* amorphous InGaZnO4 with 6.9 OH/nm², band of the umbrella of SiH3 bonded to O (mixed with the antisymmetric deformation of SiH3 bonded to O; one mode per cell) at the reacting site before the step O-H* + O-SiH3* → (O)2SiH2* + H2 (earlier: SiH3(NiPr2) binds at O-H and loses NiPr2 as HNiPr2), 1.2 nm² per periodic cell: r2SCAN+rVV10 (remark: one small patch, and a learned potential made the glass) share of the named motion in the band 68 %
* SiCl4 adsorbed on Si-terminated CoSi2(111) precovered with 3.4 (EtCp) per nm², 1.49 nm² cell: rev-vdW-DF2 (remark: this method missed its lab check on clean surfaces; the layer has a lower arrangement that the search missed) adsorption energy (negative if bound) -0.37 eV
* a-InGaZnO (In:Ga:Zn = 1:3:6), O atom (bonded to 1 In, 1 Ga and 1 Zn; 3.00 Å from the defect) at an O vacancy holding one H (charge +1; as H on metal; the missing O was bonded to 1 Ga and 3 Zn; nearest metals Zn at 1.8 Å, Zn at 1.8 Å, Zn at 2.7 Å, Zn at 2.9 Å and Ga at 2.9 Å): r²SCAN (remark: not checked against measurements; a learned potential made the glass; includes a lasting rearrangement of the glass; without the cell's charged background, about 0.2 eV higher per unit of positive charge; with the core hole its sign may differ) initial-state O 1s binding-energy shift (relative to its element's mean in the defect-free film) -0.23 eV, initial-state O 1s binding-energy shift (relative to the same atom without the defect) -0.14 eV
* Si vacancy with added H near the interface of pseudomorphic Si0.75Ge0.25 on Si(001), at a depth of 3.4 Å in the Si from interface 1: HSE (remark: one site in one model) net spin moment (charge state 0) 1 μB, length of the H atom's shortest bond, to Si (charge state 0) 1.487 Å, intrinsic atomic orbital (IAO) charge of the H atom (charge state 0) -0.09 e, largest Hirshfeld spin of one atom, on Si (charge state 0) 0.47 μB